With DFT-r2SCAN, we obtain for the (11-20) surface of SrCoSeO6 (P312) (7.3 Å film) a mean distance to the nearest neighbour of 1.814 Å, a distance between the film's outermost nuclei of 6.912 Å and a shortest distance between two atoms of 1.637 Å.
Calculations on Ba4HfSnRu2O12 (R-3m) with N12 (remark: doubtful: it includes the strain energy of another functional's geometry) yield a formation energy of -2.22 eV/atom.
Calculations on La2Ni2GeSi (P4mm) with DFT (LDA) yield a density of states within about 0.4 eV of the Fermi level of 0.815 states/eV per atom.
Calculations on a neutral Se-on-S antisite (site 7 of 7) in WMo3S7Se (Cm) (24-atom cell) with HSE06@PBE yield a calculated widest gap near the Fermi level of 1.320 eV and a calculated gap between filled and empty levels of 1.320 eV.
With r2SCAN+D3(BJ), we obtain for a (010)-oriented surface of sodium lithium tungsten oxide (Na3LiWO5) (P-1) (11.4 Å slab) a surface energy of 1.10 J/m2.
Calculations on Ge3Te4 (R-3m) with r2SCAN+rVV10 yield a lattice constant a of 3.998 Å, a lattice constant c of 41.57 Å, a density of 6.304 g/cm³, a mean distance to the nearest neighbour of 2.818 Å and a mean spacing of the layers of 13.86 Å.
With vdW-DF2, we obtain for Ti3Fe2Ru4Si3 (Imm2) (remark: doubtful: the gap is so narrow that the bands may be inverted) a hole mass (harmonic mean over directions) of 0.231 m_e.
With DFT-HSE06, we obtain for a (101)-oriented surface of Mo-Cu-Al compound MoCuAl4 (P4/mmm) (10.1 Å slab) a calculated band gap of 0.00 eV.
With SevenNet-l3i5 (machine-learned potential), we obtain for a neutral antimony vacancy (next to 1 Ga and 3 In) in In4GaAs3Sb2 (Cm) (relative to the pure elements, supercell of 30 atoms) a formation energy of 1.40 eV.
With DFT-r2SCAN, we obtain for a (010)-oriented surface of zirconium cobalt germanide (ZrCoGe) (Pnma) (7.8 Å slab) a work function of 4.27 eV.
With DFT-r2SCAN, we obtain for a substitutional bismuth impurity at the aluminum site in NiAs-type aluminium arsenide (1 of 18 replaced) (remark: doubtful) a density of states within about 0.4 eV of the Fermi level of 0.182 states/eV per atom.
With SevenNet-l3i5+D3(BJ) (machine-learned potential), we obtain for a substitutional bismuth impurity at the arsenic site in Sr2CaNAs (Imma) (1 of 8 replaced) a substitution energy of 0.38 eV.
With DFT-r2SCAN, we obtain for the (100) surface of Ba4GaO (Pmn21) (10.6 Å film) a surface energy of 0.28 J/m2.
With DFT-PBEsol, we obtain for HgGe2S2 (R-3m) a lowest optical phonon at the zone centre (negative if imaginary) of 14.10 cm⁻¹.
With r2SCAN+D3(BJ)-ATM, we obtain for a (100)-oriented surface of Mg-Pt-Ga compound Mg4Pt2Ga3 (C2/m) (13.6 Å slab) a work function of 3.13 eV.
Calculations on the Ag-Cu-Au-Sn compound AgCu2AuSn2 (C2/c) with DFT-PBEsol yield a density of states within about 0.4 eV of the Fermi level of 0.335 states/eV per atom.